According to r2SCAN+rVV10//rev-vdW-DF2, RuCp2 adsorbed on Ru(10-11) (remark: the same calculation in rev-vdW-DF2 missed its lab check on binding energies) has a ΔG_ads (harmonic approximation, 200 °C, 10 Pa) of -0.46 eV, a ΔG_ads (harmonic approximation, 300 °C, 10 Pa) of -0.21 eV and a ΔG_ads (harmonic approximation, 400 °C, 10 Pa) of 0.04 eV.

According to PBEsol + non-self-consistent spin-orbit coupling on rescaled r2SCAN geometries, a free-standing 0.49 nm diameter [100] nanowire of NbP (space group I41md) (4 atoms per repeat, as Nb2P2, 300 K, current along the wire) (remark: not checked against measurements; gapped, so only thermal carriers conduct and the value is very unsure) has a G_ball of 0.271 G₀, an area-normalized ballistic conductance of 0.111 ×10¹⁵ S/m², a ballistic G/A as a fraction of the bulk value of 1.91 and a relative conductivity σ/σ_bulk (constant-τ approximation, same τ for both) of 0.575.